| Compound | Space group | Case | Theory | Result |
|---|---|---|---|---|
| ordered Sr₀.₅Ca₀.₅SnO₃ | R3̄, rhombohedral | - | r2SCAN | G 54 GPa; E 143 GPa |
| BiCdMgBaSb | P2/m, monoclinic | - | r2SCAN | volume 33.5 A^3/atom |
| Al₂B₅ (aluminum boride) | C2/m, monoclinic | - | r2SCAN | volume 8.9 A^3/atom |
| Na5AgP6O18 | P1 | - | HSE06 | theoretical VBM–CBM gap 5.39 eV |
| Sn₃AsTe₂ | P3̄m1, trigonal | - | r²SCAN+rVV10 | ρ_calc 6.65 g/cm3; ΔE vs. competing phases 35 meV atom⁻¹; cohesive energy (E_coh) 3.23 eV atom⁻¹; density of states at the Fermi level 0.44 per eV per atom |
| Cu₃Zn₂Ga intermetallic | P3m1, trigonal | - | r2SCAN | root mean square Fermi velocity 9.26 10⁵ m/s; Drude plasma frequency for E ∥ a 4.00 eV; ωp,b 4.00 eV; ωp,c 4.53 eV |
| BaPtF₄ (barium platinum fluoride) | I4/mcm, tetragonal | - | r²SCAN+rVV10 | E_f -2.73 eV atom⁻¹ |
| LiMn2Te3 | P6322 | - | r2SCAN | G 18 GPa; E 49 GPa |
| AcMgCdAl₂ intermetallic | P4₂/mmc, tetragonal | - | PBEsol | ρ_calc 5.79 g/cm3; ΔE vs. competing phases -1 meV atom⁻¹; density of states at the Fermi level 0.30 per eV per atom |
| Li2CaTiO4 | I-42m | (001) surface | r2SCAN | surface energy per unit area 0.83 J m-2 |
| SnZnGe₄As₂ | P4̄m2, tetragonal | - | HSE06 | theoretical VBM–CBM gap 0.00 eV |
| YCuZn₄ intermetallic | P6̄m2, hexagonal | - | PBEsol | ρ_calc 7.28 g/cm3; ΔE vs. competing phases -1 meV atom⁻¹; density of states at the Fermi level 0.35 per eV per atom |
| Na4Hf3O7(O2) | P212121 | - | r²SCAN0 | E_f -2.77 eV atom⁻¹ |
| Ti₃SnO₈ (titanium tin oxide) | P2/m, monoclinic | (100)-oriented surface | r2SCAN | surface energy per unit area 0.62 J m-2 |
| TiBe2C2 | P-3m1 | spin-orbit: if heavy | r2SCAN | r2SCAN square-wire resistivity ρ (w = 8 nm, T = 300 K, any SOC correction included) 59.0 μΩ cm |
| Ca₂Al₂O₅ (calcium aluminum oxide) | Ima2, orthorhombic | - | r2SCAN | εs 11.6 |